DFT results

We ran GGA-PBEsol on La<sub>2</sub>O<sub>6</sub>ScY (space group R3, No. 146) and found that its hole eff. mass (directional harmonic avg.) is 1.508 mₑ, its G<sub>VRH</sub> is 47.49 GPa, its aggregate Young's modulus Y (VRH) is 127.0 GPa, its maximum zone-centre vibrational frequency of the computational cell is 569.4 cm⁻¹, its ΔE<sub>mix</sub> vs. R-3 LaScO<sub>3</sub> and R-3 LaYO<sub>3</sub> is 5.912 meV/atom and its Poisson's ratio (Hill) is 0.338.
When Br<sub>2</sub>I<sub>2</sub>LaO<sub>4</sub>Y<sub>3</sub> (space group I4mm, No. 107) is calculated with r²SCAN+D3(BJ)-ATM, the hole eff. mass (directional harmonic avg.) is 0.831 mₑ and the ΔE<sub>mix</sub> vs. P4mm Y<sub>2</sub>O<sub>2</sub>BrI and P4mm La<sub>2</sub>O<sub>2</sub>BrI is 5.723 meV/atom.
When O<sub>12</sub>PbSr<sub>4</sub>Zr<sub>3</sub> (space group P-1, No. 2) is calculated with r²SCAN (remark: doubtful), the hole eff. mass (directional harmonic avg.) is 1.179 mₑ.
When AuLaNaSb (space group F-43m, No. 216) is calculated with GGA-PBEsol (remark: doubtful: the gap is so narrow that the bands may be inverted), the hole eff. mass (directional harmonic avg.) is 0.463 mₑ.
When RbSbZn (space group P-6m2, No. 187) is calculated with GGA-PBEsol, the hole eff. mass (directional harmonic avg.) is 0.114 mₑ, the G<sub>VRH</sub> is 18.06 GPa, the aggregate Young's modulus Y (VRH) is 44.39 GPa, the elastic modulus C<sub>11</sub> is 80.18 GPa and the elastic modulus C<sub>12</sub> is 25.88 GPa.
When S<sub>6</sub>SeZn<sub>7</sub> (space group R3m, No. 160) is calculated with PBEsol+D3(BJ), the hole eff. mass (directional harmonic avg.) is 0.427 mₑ.
We ran r²SCAN on C<sub>3</sub>Ca<sub>3</sub>Se (space group P-6m2, No. 187) and found that its hole eff. mass (directional harmonic avg.) is 0.675 mₑ.
We ran HSE06+D3(BJ) on TaOBr2I (space group C2/m) and found that its hole eff. mass (directional harmonic avg.) is 1.243 mₑ, its G<sub>VRH</sub> is 18.91 GPa, its aggregate Young's modulus Y (VRH) is 46.73 GPa, its maximum zone-centre vibrational frequency of the computational cell is 416.6 cm⁻¹ and its Poisson's ratio (Hill) is 0.235.
We ran r²SCAN+rVV10 on Pb<sub>3</sub>Se<sub>2</sub>Sn<sub>2</sub>Te<sub>3</sub> (space group R3m, No. 160) (remark: doubtful) and found that its hole eff. mass (directional harmonic avg.) is 0.097 mₑ.
We ran WC on MgGa2PbN4 (space group I-42m) and found that its hole eff. mass (directional harmonic avg.) is 0.219 mₑ.
We ran GGA-PBEsol on AlAuMg<sub>2</sub>Te<sub>4</sub> (space group I-42m, No. 121) and found that its hole eff. mass (directional harmonic avg.) is 0.316 mₑ, its G<sub>VRH</sub> is 14.37 GPa, its aggregate Young's modulus Y (VRH) is 38.95 GPa, its elastic modulus C<sub>11</sub> is 56.98 GPa and its elastic modulus C<sub>12</sub> is 39.64 GPa.
We ran MS-B86bl on BeMg<sub>3</sub>Se<sub>4</sub> (space group I-42m, No. 121) and found that its hole eff. mass (directional harmonic avg.) is 0.536 mₑ.
We ran GGA-PBEsol on Pb2TiSnO6 (space group P4mm) and found that its hole eff. mass (directional harmonic avg.) is 0.652 mₑ.
We ran LDA on In<sub>2</sub>Te<sub>5</sub> (space group C2/m, No. 12) and found that its hole eff. mass (directional harmonic avg.) is 0.517 mₑ, its G<sub>VRH</sub> is 17.06 GPa, its aggregate Young's modulus Y (VRH) is 43.46 GPa and its Poisson's ratio (Hill) is 0.274.
When LiMgP (space group P63mc) is calculated with HLE16, the hole eff. mass (directional harmonic avg.) is 0.640 mₑ.
We ran r²SCAN+D3(BJ)-ATM on K<sub>2</sub>S<sub>2</sub>Se<sub>2</sub>SnTh (space group P2/m, No. 10) (remark: doubtful) and found that its hole eff. mass (directional harmonic avg.) is 0.528 mₑ.